Calculated properties

| crystal | symmetry | case | theory | net spin moment of the cell [μB] | largest spin moment on one atom [μB] |
|---|---|---|---|---|---|
| Cu2SnCl6 | R3 | O_Cl (site 2 of 2), 1/24 substitution | DD-r2SCANH | 1 | 0.622 |
| ilmenite lithium niobate | - | Al_Li, 1/8 substitution | MS0 | 2 | 0.277 |
| CdC2O4 (cadmium oxalate) | P2_1/c | B_C, 1/8 substitution | DFT (r2SCAN) | 1 | 0.129 |
| NbTeBr3 | P2/c | As_Te, 1/8 substitution | DFT (r2SCAN) | 1 | 0.361 |